wurtzite CoO(0001) with 5.7 bridging OH per nm² (a model of cobalt's native oxide), carrying the product of MoO2Cl2 → MoO2Cl* + Cl*, H2 adsorbed, 1.40 nm² cell | r2SCAN+rVV10 (remark: not checked against measurements) | adsorption energy for molecular (undissociated) adsorption, negative if favorable: -0.14 eV
bare Mo(110), reaction [C8H17S]* + MoO2Cl2 → Cl* + [C8H17S]MoO2Cl at a full inhibitor layer of 1-octanethiol (bound by OctSH → C8H17S* + ½ H2; 5.9 per nm²), less one molecule per cell,, 1.54 nm² cell, gas at 10 Pa | transition-state theory on r2SCAN+rVV10 (remark: not checked against measurements; from a constrained structure, not a true saddle; the reference layer relaxed to a lower form; the top may be a constrained point on the way into the layer; with estimated vibrations) | log10 of the attempt frequency for reaction from the adsorbed state in s⁻¹ at 400 °C: 12.2 | log10[k(400 °C)/s⁻¹] for the adsorbed precursor state reacting: 6.2
clean tungsten (110) surface, reaction C8H20NSi* + H2O → SiMe2(nBu)(NMe2) + OH* at a full inhibitor layer of butyl(dimethylamino)dimethylsilane (bound by SiMe2(nBu)(NMe2) → SiC8H20N* + ½ H2; 2.0 per nm²), 1.48 nm² cell | r2SCAN+rVV10 (remark: this method missed its lab check on layers' densities and losses; a higher saddle may lie on the way) | reaction barrier from the adsorbed state: 0.73 eV | transition-state energy relative to the separated reactants: 0.48 eV
bare TiN(100) surface, reaction [C2H4S2]H* + MoO2Cl2 → [C2H4S2]MoO2Cl* + HCl at a full inhibitor layer of 1,2-ethanedithiol (bound by ethanedithiol → C2H5S2* + ½ H2; 3.4 per nm²), 1.78 nm² cell, gas at 10 Pa | transition-state theory on rev-vdW-DF2//r2SCAN+rVV10 (remark: not checked against measurements; a higher saddle may lie on the way; an unconfirmed saddle; the reference layer relaxed to a lower form; with estimated vibrations) | activation energy for reaction out of the adsorbed state from the Arrhenius equation at 400 °C: 0.79 eV | log10[k(400 °C)/s⁻¹] for the adsorbed precursor state reacting: 7.3 | decadic logarithm of the reaction probability per incident molecule at 400 °C: -1.1
clean ruthenium (0001) surface, reaction [C6H15O3Si]* + HfCp2Me2 → Me* + [C6H15O3Si]Hf(C5H5)2Me* (HfCp2Me2 = bis(cyclopentadienyl)dimethylhafnium) at a full inhibitor layer of trimethoxy(propyl)silane (bound by Si(nPr)(OMe)3 → SiC6H15O3* + ½ H2; 1.9 per nm²), 1.57 nm² cell | r2SCAN+rVV10 (remark: an unconfirmed saddle) | TS bond length of the reacting Hf–O pair: 2.46 Å | TS bond length of the reacting Hf–C pair: 2.62 Å | TS bond length of the reacting C–Ru pair: 2.29 Å
O-Mo(NMe2)3* on amorphous HfO2 (6.7 OH nm⁻²) formed from Mo(NMe2)4 and O-H* by HNMe2 elimination, H2 adsorbed, 1.19 nm² cell | ωB97M-V//r2SCAN+rVV10 (remark: not checked against measurements; one patch of a glass that a learned potential made; the precursor's own reaction is doubtful) | adsorption energy for molecular (undissociated) adsorption, negative if favorable: -0.13 eV
hydroxylated (0001) surface of hexagonal La2O3 with 10.0 OH groups per nm², tetrakis(dimethylamido)hafnium adsorbed on a full inhibitor layer of butanethiol (bound by BuSH + OH* → C4H9S* + H2O; 5.8 per nm²), less one molecule per cell,, 1.20 nm² cell, gas at 10 Pa | transition-state theory on optB88-vdW//r2SCAN+rVV10 (remark: not checked against measurements; the slab has a lower form; the surface has many forms, and lower ones may exist; with estimated vibrations) | log10(equilibrium coverage) of the molecularly adsorbed species at 250 °C, as a fraction of sites and with reactions neglected: -6.4
methylated amorphous SiO2 (a model of SiOCH), with 2.8 Si-CH3 and 1.4 OH per nm², carrying the product of O-H* + Ru(dmpd)2 → O-Ru(dmpd)* + Hdmpd, H2 adsorbed, 1.45 nm² cell | r2SCAN+rVV10 (remark: not checked against measurements; one patch of a glass that a learned potential made; the precursor's own reaction is doubtful; the slab may have a lower form) | adsorption energy for molecular (undissociated) adsorption, negative if favorable: -0.54 eV
clean copper (100) surface, reaction MoCl5 → MoCl4* + Cl* at a full inhibitor layer of butanethiol (bound by BuSH → C4H9S* + ½ H2; 5.9 per nm²), less one molecule per cell,, 1.01 nm² cell, gas at 10 Pa | transition-state theory on rev-vdW-DF2//r2SCAN+rVV10 (remark: not checked against measurements; an inhibitor lifts off the surface, over an unknown barrier; from a constrained structure, not a true saddle; includes a rearrangement of the surface; the adsorbed precursor is ionized, so this holds only at about one per cell; the inhibitors move aside, over an unknown barrier; the product can fall back, so it assumes a further step that takes 1 s; the reference layer relaxed to a lower form; the top may be a constrained point on the way into the layer; with estimated vibrations) | log10 of the net rate per site in s⁻¹ at 250 °C, ignoring competing reactions: -4.4 | log10 of the net rate per site in s⁻¹ at 400 °C, ignoring competing reactions: -3.0 | log10 of the net rate per site in s⁻¹ at 550 °C, ignoring competing reactions: -3.2
hydroxylated rutile SnO2(110), with 4.7 terminal OH and 4.7 bridging OH per nm², reaction O-H* + RuCp2 → O-Ru(C5H5)* + CpH (RuCp2 = bis(cyclopentadienyl)ruthenium), 1.29 nm² cell | optB88-vdW//r2SCAN+rVV10 (remark: r2SCAN+rVV10 missed its lab check on barriers; an electron probably moves on adsorption; other bonds change too; sensitive to the slab's thickness) | reaction barrier from the adsorbed state: 1.64 eV
silicon (100) surface, 2×1 dimer reconstruction, with one hydrogen atom on each dimer atom, reaction Si-H* + MoO2(acac)2 → Si-MoO2(acac)* + Hacac (MoO2(acac)2 = bis(acetylacetonato)dioxomolybdenum), 2.36 nm² cell | optB88-vdW//r2SCAN+rVV10 (remark: not checked against measurements) | reaction energy to the adsorbed products, relative to the separated reactants: 0.21 eV | ΔE, separated reactants → separated products: 0.98 eV | gaseous product desorption energy: 0.76 eV
amorphous Al2O3 with 7.2 OH per nm², reaction O-[C3H9Si]* + MoO2(acac)2 → O-MoO(acac)2(O[C3H9Si])* (MoO2(acac)2 = bis(acetylacetonato)dioxomolybdenum) at a full inhibitor layer of (dimethylamino)trimethylsilane (bound by SiMe3(NMe2) + H* → SiC3H9* + C2H7N; 2.7 per nm²), 1.11 nm² cell, gas at 10 Pa | transition-state theory on r2SCAN+rVV10 (remark: not checked against measurements; one patch of a glass that a learned potential made; the slab has a lower form; with estimated vibrations) | log10 of the attempt frequency for reaction from the adsorbed state in s⁻¹ at 250 °C: 10.2 | log10[k(250 °C)/s⁻¹] for the adsorbed precursor state reacting: -6.9
amorphous MoO3 with 4.1 OH per nm² (a model of molybdenum's native oxide), reaction O-H* + MoO2Cl2 → O-MoO2Cl* + HCl at a full inhibitor layer of ethanol (bound by EtOH + OH* → C2H5O* + H2O; 3.4 per nm²), less one molecule per cell,, 1.46 nm² cell | rev-vdW-DF2//r2SCAN+rVV10 (remark: not checked against measurements; from a constrained structure, not a true saddle; one patch of a glass that a learned potential made) | transition-state energy relative to the separated reactants: 0.02 eV | reaction barrier from the adsorbed state: 0.72 eV | increase in TS energy caused by the inhibitor, relative to the uninhibited surface, each at its best site: -0.14 eV
bare Co(0001), reaction C2H3O2* + H2 → AcOH + H* at a full inhibitor layer of acetic acid (bound by AcOH → C2H3O2* + ½ H2; 6.8 per nm²), 1.47 nm² cell, gas at 10 Pa | transition-state theory on rev-vdW-DF2//r2SCAN+rVV10 (remark: r2SCAN+rVV10 missed its lab check on layers' densities and losses) | log10 of the rate constant of the reverse reaction in s⁻¹ at 250 °C: 9.8 | decadic logarithm of the reaction probability per incident molecule at 250 °C: -5.0
amorphous InGaZnO4 with 6.9×10¹⁴ OH/cm², reaction O-H* + HfCp(NMe2)3 → O-Hf(C5H5)(NMe2)2* + HNMe2 (HfCp(NMe2)3 = (cyclopentadienyl)tris(dimethylamido)hafnium), 1.16 nm² cell, gas at 10 Pa | transition-state theory on rev-vdW-DF2//r2SCAN+rVV10 (remark: this method missed its lab check on sticking probabilities; a lower path may exist; one patch of a glass that a learned potential made; the slab has a lower form; with estimated vibrations) | log10 of the net rate per site in s⁻¹ at 150 °C, ignoring competing reactions: 1.6 | log10 of the net rate per site in s⁻¹ at 250 °C, ignoring competing reactions: 3.5 | log10 of the net rate per site in s⁻¹ at 350 °C, ignoring competing reactions: 2.8 | log10 of the net rate per site in s⁻¹ at 450 °C, ignoring competing reactions: 1.6
Si0.5Ge0.5(100)-(2×1) slab with one Cl adsorbed on each atom of the surface dimers, reaction Si3H8 → SiH(SiH3)2* + H*, 1.22 nm² cell, gas at 10 Pa | transition-state theory on HSE06-D3(BJ)//r2SCAN+rVV10 (remark: r2SCAN+rVV10 missed its lab check on sticking probabilities; one random arrangement of the alloy; with estimated vibrations) | log10[k(250 °C)/s⁻¹] for the adsorbed precursor state reacting: -4.4
clean rhodium (111) surface, reaction Ru(EtCp)2 → C14H17Ru* + H* (by C-H scission; Ru(EtCp)2 = bis(ethylcyclopentadienyl)ruthenium) at a full inhibitor layer of butanethiol (bound by BuSH → C4H9S* + ½ H2; 7.0 per nm²), less one molecule per cell,, 0.99 nm² cell, gas at 10 Pa | transition-state theory on rev-vdW-DF2//r2SCAN+rVV10 (remark: not checked against measurements; a higher saddle may lie on the way; assumes that the H is carried off; its electronic state is in doubt; r2SCAN+rVV10's magnetism here may be an artefact; the reference layer relaxed to a lower form; with estimated vibrations) | log10 of the net rate per site in s⁻¹ at 150 °C, ignoring competing reactions: -39.9 | log10 of the net rate per site in s⁻¹ at 250 °C, ignoring competing reactions: -32.6 | log10 of the net rate per site in s⁻¹ at 350 °C, ignoring competing reactions: -27.5
hydrogen-terminated 4H-SiC(0001) surface with one H bonded to each topmost Si, reaction Ru(dmbd)(CO)3 → Ru(dmbd)(CO)2* + CO (Ru(dmbd)(CO)3 = tricarbonyl(2,3-dimethylbutadiene)ruthenium), 0.98 nm² cell, gas at 10 Pa | transition-state theory on r2SCAN+rVV10 (remark: this method missed its lab check on sticking probabilities; on the hexagonally stacked one of this polytype's two terraces) | log10 of the net rate per site in s⁻¹ at 150 °C, ignoring competing reactions: -16.5 | log10 of the net rate per site in s⁻¹ at 250 °C, ignoring competing reactions: -13.3 | log10 of the net rate per site in s⁻¹ at 350 °C, ignoring competing reactions: -11.2 | log10 of the net rate per site in s⁻¹ at 450 °C, ignoring competing reactions: -9.6
amorphous Si3N4 with 4.3 NH2 and 4.3 NH per nm², reaction [C8H18O3P]* + Ru(tmm)(CO)3 → [C8H18O3P]Ru(tmm)(CO)2* + CO (Ru(tmm)(CO)3 = tricarbonyl(trimethylenemethane)ruthenium) at a full inhibitor layer of octylphosphonic acid (bound by OctPO3H2 + NH2* → PC8H18O3* + NH3; 4.3 per nm²), less one molecule per cell,, 1.16 nm² cell, gas at 10 Pa | transition-state theory on ωB97M-V//r2SCAN+rVV10 (remark: not checked against measurements; a lower path may exist; a structure isn't fully relaxed; energies may be too low, as the slab itself rearranged; from a constrained structure, not a true saddle; its edge-sharing tetrahedra may be unusually reactive; one patch of a glass that a learned potential made; the reference layer relaxed to a lower form; the slab has a lower form; with estimated vibrations) | activation energy for reaction out of the adsorbed state from the Arrhenius equation at 250 °C: 4.92 eV | log10[k(250 °C)/s⁻¹] for the adsorbed precursor state reacting: -33.9 | decadic logarithm of the reaction probability per incident molecule at 250 °C: -45.0
hydroxylated wurtzite ZnO(0001), with 5.6 bridging OH per nm², reaction O-H* + HfCl4 → O-HfCl3* + HCl at a full inhibitor layer of (dimethylamino)trimethylsilane (bound by SiMe3(NMe2) + H* → SiC3H9* + C2H7N; 2.8 per nm²), less one molecule per cell,, 1.44 nm² cell, gas at 10 Pa | transition-state theory on optB88-vdW//r2SCAN+rVV10 (remark: not checked against measurements; from a constrained structure, not a true saddle; the polar slab has an unscreened field; the products lie above the transition state; with estimated vibrations) | activation energy for reaction out of the adsorbed state from the Arrhenius equation at 250 °C: 0.84 eV | log10[k(250 °C)/s⁻¹] for the adsorbed precursor state reacting: 5.0 | decadic logarithm of the reaction probability per incident molecule at 250 °C: 0.0
pristine NiSi(010) in the Pnma setting, where b is the smallest lattice parameter, reaction [C4H9S]* + Ru(tmm)(CO)3 → [C4H9S]Ru(tmm)(CO)2* + CO (Ru(tmm)(CO)3 = tricarbonyl(trimethylenemethane)ruthenium) at a full inhibitor layer of butanethiol (bound by BuSH → C4H9S* + H*; 4.4 per nm²), less one molecule per cell,, 1.13 nm² cell | optB88-vdW//r2SCAN+rVV10 (remark: not checked against measurements; a spectator ligand has slipped on or left its metal; other bonds change too; the reference layer relaxed to a lower form; the slab has a lower form) | reaction energy to the adsorbed products, relative to the separated reactants: 0.98 eV | ΔE, separated reactants → separated products: 2.61 eV
amorphous WO3 with 4.1 OH per nm² (a model of tungsten's native oxide), carrying the product of MoF6 → MoF5* + F*, reaction MoF5* + H2 → MoHF4* + HF, 1.46 nm² cell | optB88-vdW//r2SCAN+rVV10 (remark: not checked against measurements; one patch of a glass that a learned potential made; the precursor's own reaction is doubtful) | ΔE, separated reactants → separated products: 1.07 eV | reaction energy including product desorption, relative to the separated reactants, with the surface annealed: 0.98 eV
bare W-terminated WC(0001), reaction HfCp(NMe2)3 → C11H22HfN3* + H* (by C-H scission; HfCp(NMe2)3 = (cyclopentadienyl)tris(dimethylamido)hafnium), 0.88 nm² cell | RPBE//r2SCAN+rVV10 (remark: not checked against measurements) | reaction energy to the adsorbed products, relative to the separated reactants: -0.85 eV
clean platinum (111) surface, reaction [C4H9O3P]H* + HfCl4 → [C4H9O3P]HfCl3* + HCl at a full inhibitor layer of butylphosphonic acid (bound by BuPO3H2 → PC4H10O3* + ½ H2; 4.8 per nm²), 1.67 nm² cell, gas at 10 Pa | transition-state theory on rev-vdW-DF2//r2SCAN+rVV10 (remark: not checked against measurements; from a constrained structure, not a true saddle; with estimated vibrations) | activation energy for reaction out of the adsorbed state from the Arrhenius equation at 250 °C: 0.71 eV | log10[k(250 °C)/s⁻¹] for the adsorbed precursor state reacting: 6.3 | decadic logarithm of the reaction probability per incident molecule at 250 °C: -4.6